Computed values

BaFe2Sb4O14 (C2/c)
functional: DFT (PBEsol)
volume per atom: 14.4 Å³ per atom

InLaAu2Zn2 (C2/m)
functional: DFT (PBEsol)
remark: doubtful: it relaxed to a cell whose proportions differ from the given one's by over 8%
softest optical mode frequency at q = 0 (negative if unstable): 40.86 cm^-1